DFT results

Within r²SCAN, an O atom (bonded to 1 Ga and 2 Zn; 1.74 Å from the defect) at interstitial H (charge +1; as a hydroxyl; nearest metals Zn at 2.5 Å, In at 2.6 Å, Zn at 2.6 Å, Ga at 2.7 Å and Zn at 2.9 Å) in amorphous InGaZnO4 of low density (5.53 g/cm³) (remark: such values missed their lab check; a learned potential made the glass; the structure isn't a minimum in HSE06; includes a lasting rearrangement of the glass) is found to have a ¹⁷O C_Q of 3.56 MHz and an asymmetry parameter η of the electric field gradient tensor of 0.30.
Within LAK on r2SCAN geometries, an O atom (bonded to 3 Ga at 1.78 to 1.93 Å) in amorphous Ga2O3 (defect-free, quenched sample 2) (remark: such values missed their lab check; a learned potential made the glass) is found to have a ¹⁷O C_Q of 4.87 MHz.
An O atom (of a hydroxyl; neighbours Zn at 2.02 Å (which has 4 O), In at 2.29 Å (6 O), Zn at 2.32 Å (5 O); H at 0.970 Å; 0.97 Å from the defect) at interstitial H (charge +1; as a hydroxyl; nearest metals Zn at 2.3 Å, Zn at 2.6 Å, Zn at 2.7 Å, In at 2.8 Å and In at 2.8 Å) in amorphous oxide with a metal composition of In:Ga:Zn = 4:2:3 was studied in HSE06 on r2SCAN geometries (remark: such values missed their lab check; a learned potential made the glass), where its ¹⁷O C_Q equals -6.29 MHz and its asymmetry parameter η of the electric field gradient tensor equals 0.77.